A Zn atom (bonded to 4 O; 3.53 Å from the defect) at an O vacancy holding one H (charge -1; as H on metal; the missing O was bonded to 1 In, 1 Ga and 2 Zn; nearest metals In at 2.0 Å, Zn at 2.0 Å, Zn at 2.1 Å, Ga at 2.2 Å and Zn at 3.4 Å) in amorphous indium gallium zinc oxide with an atomic ratio of In:Ga:Zn = 1:1:2 was studied in r2SCAN meta-GGA (remark: not checked against measurements; a learned potential made the glass; metals trap two of the electrons, and in HSE06 such forms are almost never as stable as charge +1; without the cell's charged background, about 0.2 eV higher per unit of positive charge; with the core hole its sign may differ), where its initial-state chemical shift of the Zn 1s binding energy from its mean in the defect-free film equals -0.03 eV and its defect-induced initial-state shift in the Zn 1s binding energy of the same atom equals 0.14 eV.
Within r2SCAN meta-GGA, a Zn atom (bonded to 5 O; 3.55 Å from the defect) at an O vacancy (charge 0; the missing O was bonded to 1 In and 2 Ga; nearest metals Ga at 1.5 Å, Ga at 1.7 Å, In at 2.7 Å, Ga at 3.3 Å and Zn at 3.6 Å) in amorphous indium gallium zinc oxide with an atomic ratio of In:Ga:Zn = 3:2:1 (remark: not checked against measurements; a learned potential made the glass; with the core hole its sign may differ) is found to have an initial-state chemical shift of the Zn 1s binding energy from its mean in the defect-free film of 0.26 eV and a defect-induced initial-state shift in the Zn 1s binding energy of the same atom of 0.08 eV.
Within r2SCAN meta-GGA, a Zn atom (bonded to 4 O; 3.97 Å from the defect) at interstitial H (charge +1; as a hydroxyl; nearest metals Zn at 2.3 Å, In at 2.4 Å, Ga at 2.6 Å, In at 2.6 Å and Ga at 2.8 Å) in amorphous In-Ga-Zn oxide (In:Ga:Zn = 1:2:1) (remark: not checked against measurements; a learned potential made the glass; without the cell's charged background, about 0.2 eV higher per unit of positive charge; with the core hole its sign may differ) is found to have an initial-state chemical shift of the Zn 1s binding energy from its mean in the defect-free film of 0.20 eV and a defect-induced initial-state shift in the Zn 1s binding energy of the same atom of 0.09 eV.
Within r2SCAN meta-GGA, a Zn atom (bonded to 4 O; 3.90 Å from the defect) at interstitial H (charge -1; as a hydroxyl; nearest metals Ga at 2.4 Å, Ga at 2.5 Å, In at 2.6 Å, Ga at 2.8 Å and In at 3.2 Å) in amorphous In-Ga-Zn oxide (In:Ga:Zn = 2:3:1) (remark: not checked against measurements; a learned potential made the glass; the structure isn't a minimum in HSE06; metals trap two of the electrons, and in HSE06 such forms are almost never as stable as charge +1; without the cell's charged background, about 0.2 eV higher per unit of positive charge; with the core hole its sign may differ) is found to have an initial-state chemical shift of the Zn 1s binding energy from its mean in the defect-free film of -0.18 eV and a defect-induced initial-state shift in the Zn 1s binding energy of the same atom of -0.02 eV.
A Zn atom (bonded to 4 O; 3.90 Å from the defect) at interstitial H (charge -1; as a hydroxyl; nearest metals Zn at 2.4 Å, Zn at 2.5 Å, Zn at 2.6 Å, Zn at 2.6 Å and Zn at 2.8 Å) in amorphous gallium-zinc oxide (1:5 Ga:Zn) was studied in r2SCAN meta-GGA (remark: not checked against measurements; a learned potential made the glass; it may ionize in a larger cell; metals trap two of the electrons, and in HSE06 such forms are almost never as stable as charge +1; includes a lasting rearrangement of the glass; without the cell's charged background, about 0.2 eV higher per unit of positive charge; with the core hole its sign may differ), where its initial-state chemical shift of the Zn 1s binding energy from its mean in the defect-free film equals 0.18 eV and its defect-induced initial-state shift in the Zn 1s binding energy of the same atom equals 0.35 eV.
A Zn atom (with a share of the trapped electrons; neighbours O at 2.03, 2.08 and 2.09 Å; nearest metal Ga at 2.50 Å; 1.66 Å from the defect) at an O vacancy holding one H (charge -1; as H on metal; the missing O was bonded to 2 Ga and 1 Zn; nearest metals Zn at 1.7 Å, Ga at 1.7 Å, Ga at 2.1 Å, Zn at 3.4 Å and Ga at 3.5 Å) in amorphous gallium-zinc oxide (1:1 Ga:Zn) was studied in r2SCAN meta-GGA (remark: not checked against measurements; a learned potential made the glass; metals trap two of the electrons; without the cell's charged background, about 0.2 eV higher per unit of positive charge; with the core hole its sign may differ), where its initial-state chemical shift of the Zn 1s binding energy from its mean in the defect-free film equals 0.57 eV and its defect-induced initial-state shift in the Zn 1s binding energy of the same atom equals 0.34 eV.
A Zn atom (bonded to 4 O; 3.55 Å from the defect) at interstitial H (charge -1; as a hydroxyl; nearest metals Ga at 2.4 Å, Zn at 2.5 Å, In at 2.6 Å, Zn at 2.8 Å and Zn at 2.8 Å) in amorphous indium gallium zinc oxide with an atomic ratio of In:Ga:Zn = 1:3:2 was studied in r2SCAN meta-GGA (remark: not checked against measurements; a learned potential made the glass; metals trap two of the electrons, and in HSE06 such forms are almost never as stable as charge +1; without the cell's charged background, about 0.2 eV higher per unit of positive charge; with the core hole its sign may differ), where its initial-state chemical shift of the Zn 1s binding energy from its mean in the defect-free film equals -0.02 eV and its defect-induced initial-state shift in the Zn 1s binding energy of the same atom equals -0.02 eV.
Within r2SCAN meta-GGA, a Zn atom (bonded to 3 O and 1 H; to 4 O without the defect; 1.75 Å from the defect) at an O vacancy holding one H (charge +1; as H on metal; the missing O was bonded to 1 In and 3 Zn; nearest metals Zn at 1.9 Å, Zn at 2.3 Å, Zn at 2.5 Å, In at 2.8 Å and Zn at 3.8 Å) in amorphous In-Ga-Zn oxide (In:Ga:Zn = 2:1:2) (remark: not checked against measurements; a learned potential made the glass; without the cell's charged background, about 0.2 eV higher per unit of positive charge; with the core hole its sign may differ) is found to have an initial-state chemical shift of the Zn 1s binding energy from its mean in the defect-free film of 0.97 eV and a defect-induced initial-state shift in the Zn 1s binding energy of the same atom of 0.45 eV.
A Zn atom (bonded to 5 O; 2.62 Å from the defect) at interstitial H (charge +1; as a hydroxyl; nearest metals Ga at 2.4 Å, Zn at 2.6 Å, Zn at 2.7 Å, In at 2.7 Å and Ga at 3.0 Å) in amorphous In-Ga-Zn oxide (In:Ga:Zn = 2:1:3) was studied in r2SCAN meta-GGA (remark: not checked against measurements; a learned potential made the glass; without the cell's charged background, about 0.2 eV higher per unit of positive charge; with the core hole its sign may differ), where its initial-state chemical shift of the Zn 1s binding energy from its mean in the defect-free film equals 0.30 eV and its defect-induced initial-state shift in the Zn 1s binding energy of the same atom equals 0.16 eV.
A Zn atom (bonded to 4 O; 3.39 Å from the defect) at an O vacancy (charge +2; the missing O was bonded to 1 In and 2 Zn; nearest metals Zn at 2.0 Å, Zn at 2.1 Å, In at 2.2 Å, Zn at 3.4 Å and Zn at 3.6 Å) in amorphous indium-zinc oxide (1:1 In:Zn) was studied in r2SCAN meta-GGA (remark: not checked against measurements; a learned potential made the glass; without the cell's charged background, about 0.2 eV higher per unit of positive charge; with the core hole its sign may differ), where its initial-state chemical shift of the Zn 1s binding energy from its mean in the defect-free film equals 0.11 eV and its defect-induced initial-state shift in the Zn 1s binding energy of the same atom equals 0.08 eV.
A Zn atom (bonded to 4 O; 3.15 Å from the defect) at interstitial H (charge -1; as a hydroxyl; nearest metals Zn at 2.4 Å, Zn at 2.5 Å, Zn at 2.5 Å, Zn at 2.5 Å and In at 3.1 Å) in amorphous indium-zinc oxide (1:2 In:Zn) was studied in r2SCAN meta-GGA (remark: not checked against measurements; a learned potential made the glass; it may ionize in a larger cell; metals trap two of the electrons, and in HSE06 such forms are almost never as stable as charge +1; includes a lasting rearrangement of the glass; without the cell's charged background, about 0.2 eV higher per unit of positive charge; with the core hole its sign may differ), where its initial-state chemical shift of the Zn 1s binding energy from its mean in the defect-free film equals -0.39 eV and its defect-induced initial-state shift in the Zn 1s binding energy of the same atom equals -0.28 eV.
A Zn atom (bonded to 4 O; 3.28 Å from the defect) at an O vacancy with one H 4.0 Å away (charge -1; as H on metal; the missing O was bonded to 2 Ga and 2 Zn; the metals nearest to the vacant site are Ga at 1.3 Å, Zn at 1.8 Å, Zn at 2.0 Å, Zn at 3.1 Å and Ga at 3.6 Å) in amorphous indium gallium zinc oxide with an atomic ratio of In:Ga:Zn = 1:3:6 was studied in r2SCAN meta-GGA (remark: not checked against measurements; a learned potential made the glass; metals trap two of the electrons, and in HSE06 such forms are almost never as stable as charge +1; includes a lasting rearrangement of the glass; without the cell's charged background, about 0.2 eV higher per unit of positive charge; with the core hole its sign may differ), where its initial-state chemical shift of the Zn 1s binding energy from its mean in the defect-free film equals -0.61 eV and its defect-induced initial-state shift in the Zn 1s binding energy of the same atom equals 0.24 eV.
Within r2SCAN meta-GGA, a Zn atom (bonded to 4 O; to 5 O without the defect; 1.95 Å from the defect) at an O vacancy (charge +2; the missing O was bonded to 4 Zn; nearest metals Zn at 1.8 Å, Zn at 1.9 Å, Zn at 2.0 Å, Zn at 2.1 Å and Zn at 3.0 Å) in amorphous indium-zinc oxide (1:3 In:Zn) (remark: not checked against measurements; a learned potential made the glass; without the cell's charged background, about 0.2 eV higher per unit of positive charge; with the core hole its sign may differ) is found to have an initial-state chemical shift of the Zn 1s binding energy from its mean in the defect-free film of 0.17 eV and a defect-induced initial-state shift in the Zn 1s binding energy of the same atom of 0.15 eV.
Within r2SCAN meta-GGA, a Zn atom (bonded to 4 O; 2.90 Å from the defect) at an O vacancy holding one H (charge -1; as H on metal; the missing O was bonded to 1 In, 1 Ga and 1 Zn; nearest metals Ga at 1.7 Å, Zn at 1.7 Å, In at 2.4 Å, Ga at 2.6 Å and In at 2.9 Å) in am-InGaZnO₄ (remark: not checked against measurements; a learned potential made the glass; it may ionize in a larger cell; metals trap two of the electrons, and in HSE06 such forms are almost never as stable as charge +1; without the cell's charged background, about 0.2 eV higher per unit of positive charge; with the core hole its sign may differ) is found to have an initial-state chemical shift of the Zn 1s binding energy from its mean in the defect-free film of -0.07 eV and a defect-induced initial-state shift in the Zn 1s binding energy of the same atom of -0.07 eV.
Within r2SCAN meta-GGA, a Zn atom (bonded to 4 O; to 5 O without the defect; 2.74 Å from the defect) at an O vacancy holding one H (charge +1; as H on metal; the missing O was bonded to 2 Ga and 2 Zn; nearest metals Ga at 1.8 Å, Ga at 1.9 Å, Zn at 2.5 Å, Zn at 2.7 Å and Zn at 3.3 Å) in amorphous In-Ga-Zn oxide (In:Ga:Zn = 1:1:4) (remark: not checked against measurements; a learned potential made the glass; includes a lasting rearrangement of the glass; without the cell's charged background, about 0.2 eV higher per unit of positive charge; with the core hole its sign may differ) is found to have an initial-state chemical shift of the Zn 1s binding energy from its mean in the defect-free film of 0.29 eV and a defect-induced initial-state shift in the Zn 1s binding energy of the same atom of 0.18 eV.
Within r2SCAN meta-GGA, a Zn atom (bonded to 5 O; 3.44 Å from the defect) at an O vacancy holding one H (charge +1; as H on metal; the missing O was bonded to 2 Ga and 1 Zn; nearest metals Ga at 1.9 Å, Ga at 1.9 Å, Zn at 2.3 Å, Zn at 3.6 Å and Zn at 3.7 Å) in amorphous indium gallium zinc oxide with an atomic ratio of In:Ga:Zn = 1:4:1 (remark: not checked against measurements; a learned potential made the glass; without the cell's charged background, about 0.2 eV higher per unit of positive charge; with the core hole its sign may differ) is found to have an initial-state chemical shift of the Zn 1s binding energy from its mean in the defect-free film of 0.17 eV and a defect-induced initial-state shift in the Zn 1s binding energy of the same atom of -0.02 eV.
Within r2SCAN meta-GGA, a Zn atom (bonded to 4 O; 2.59 Å from the defect) at interstitial H (charge -1; as H on metal; nearest metals Zn at 1.7 Å, Zn at 1.7 Å, Zn at 2.1 Å, Zn at 2.6 Å and In at 3.1 Å) in amorphous In-Zn oxide (In:Zn = 1:5) (remark: not checked against measurements; a learned potential made the glass; usually not the lowest form at this charge; without the cell's charged background, about 0.2 eV higher per unit of positive charge; with the core hole its sign may differ) is found to have an initial-state chemical shift of the Zn 1s binding energy from its mean in the defect-free film of -0.34 eV and a defect-induced initial-state shift in the Zn 1s binding energy of the same atom of -0.10 eV.
Within r2SCAN meta-GGA, a Zn atom (bonded to 4 O; to 5 O without the defect; 2.19 Å from the defect) at an O vacancy holding one H (charge -1; as H on metal; the missing O was bonded to 3 In and 1 Zn; nearest metals In at 1.8 Å, In at 2.1 Å, Zn at 2.2 Å, In at 2.3 Å and Ga at 3.2 Å) in amorphous indium gallium zinc oxide with an atomic ratio of In:Ga:Zn = 2:1:1 (remark: not checked against measurements; a learned potential made the glass; it may ionize in a larger cell; metals trap two of the electrons, and in HSE06 such forms are almost never as stable as charge +1; without the cell's charged background, about 0.2 eV higher per unit of positive charge; with the core hole its sign may differ) is found to have an initial-state chemical shift of the Zn 1s binding energy from its mean in the defect-free film of 0.17 eV and a defect-induced initial-state shift in the Zn 1s binding energy of the same atom of 0.59 eV.
A Zn atom (bonded to 4 O; 3.10 Å from the defect) at an O vacancy holding one H (charge -1; as H on metal; the missing O was bonded to 3 In; nearest metals In at 1.9 Å, In at 2.0 Å, In at 2.7 Å, Zn at 3.0 Å and Zn at 3.1 Å) in amorphous In-Zn oxide (In:Zn = 2:1) was studied in r2SCAN meta-GGA (remark: not checked against measurements; a learned potential made the glass; it may ionize in a larger cell; metals trap two of the electrons, and in HSE06 such forms are almost never as stable as charge +1; without the cell's charged background, about 0.2 eV higher per unit of positive charge; with the core hole its sign may differ), where its initial-state chemical shift of the Zn 1s binding energy from its mean in the defect-free film equals 0.20 eV and its defect-induced initial-state shift in the Zn 1s binding energy of the same atom equals 0.09 eV.
Within r2SCAN meta-GGA, a Zn atom (bonded to 4 O; 2.65 Å from the defect) at an O vacancy with one H 2.1 Å away (charge -1; as H on metal; the missing O was bonded to 2 In and 2 Zn; the metals nearest to the vacant site are In at 1.4 Å, Zn at 2.2 Å, Zn at 2.6 Å, Zn at 2.7 Å and In at 2.7 Å) in amorphous indium gallium zinc oxide with an atomic ratio of In:Ga:Zn = 5:1:6 (remark: not checked against measurements; a learned potential made the glass; the structure isn't a minimum in HSE06; it may ionize in a larger cell; metals trap two of the electrons, and in HSE06 such forms are almost never as stable as charge +1; without the cell's charged background, about 0.2 eV higher per unit of positive charge; with the core hole its sign may differ) is found to have an initial-state chemical shift of the Zn 1s binding energy from its mean in the defect-free film of 0.11 eV and a defect-induced initial-state shift in the Zn 1s binding energy of the same atom of 0.22 eV.
Within r2SCAN meta-GGA, a Zn atom (bonded to 4 O; 3.94 Å from the defect) at an O vacancy (charge +2; the missing O was bonded to 2 In and 1 Ga; nearest metals In at 2.5 Å, Ga at 2.6 Å, In at 2.6 Å, In at 3.2 Å and In at 3.5 Å) in amorphous indium gallium zinc oxide with an atomic ratio of In:Ga:Zn = 4:1:1 (remark: not checked against measurements; a learned potential made the glass; without the cell's charged background, about 0.2 eV higher per unit of positive charge; with the core hole its sign may differ) is found to have an initial-state chemical shift of the Zn 1s binding energy from its mean in the defect-free film of -0.29 eV and a defect-induced initial-state shift in the Zn 1s binding energy of the same atom of -0.18 eV.
Within r2SCAN meta-GGA, a Zn atom (bonded to 4 O; 3.70 Å from the defect) at an O vacancy holding one H (charge -1; as H on metal; the missing O was bonded to 1 Ga and 2 Zn; nearest metals Zn at 1.5 Å, Ga at 1.6 Å, Zn at 1.9 Å, Ga at 3.2 Å and Zn at 3.2 Å) in amorphous gallium-zinc oxide (1:2 Ga:Zn) (remark: not checked against measurements; a learned potential made the glass; metals trap two of the electrons, and in HSE06 such forms are almost never as stable as charge +1; without the cell's charged background, about 0.2 eV higher per unit of positive charge; with the core hole its sign may differ) is found to have an initial-state chemical shift of the Zn 1s binding energy from its mean in the defect-free film of -0.14 eV and a defect-induced initial-state shift in the Zn 1s binding energy of the same atom of -0.15 eV.
Within r2SCAN meta-GGA, a Zn atom (bonded to 5 O; 3.79 Å from the defect) at an O vacancy holding one H (charge -1; as H on metal; the missing O was bonded to 3 Ga; nearest metals Ga at 1.6 Å, Ga at 1.7 Å, Ga at 2.1 Å, Ga at 3.2 Å and Ga at 3.6 Å) in amorphous gallium-zinc oxide (5:1 Ga:Zn) (remark: not checked against measurements; a learned potential made the glass; metals trap two of the electrons; without the cell's charged background, about 0.2 eV higher per unit of positive charge; with the core hole its sign may differ) is found to have an initial-state chemical shift of the Zn 1s binding energy from its mean in the defect-free film of -0.28 eV and a defect-induced initial-state shift in the Zn 1s binding energy of the same atom of -0.15 eV.
A Zn atom (neighbours O at 2.00, 2.06, 2.08, 2.15 and 2.15 Å; nearest metal Zn at 3.04 Å; 2.56 Å from the defect) at interstitial H (charge +1; as a hydroxyl; nearest metals In at 2.4 Å, In at 2.4 Å, Ga at 2.4 Å, Zn at 2.6 Å and Zn at 3.2 Å) in amorphous In-Ga-Zn oxide (In:Ga:Zn = 3:1:2) was studied in r2SCAN meta-GGA (remark: not checked against measurements; a learned potential made the glass; without the cell's charged background, about 0.2 eV higher per unit of positive charge; with the core hole its sign may differ), where its initial-state chemical shift of the Zn 1s binding energy from its mean in the defect-free film equals 0.07 eV and its defect-induced initial-state shift in the Zn 1s binding energy of the same atom equals 0.31 eV.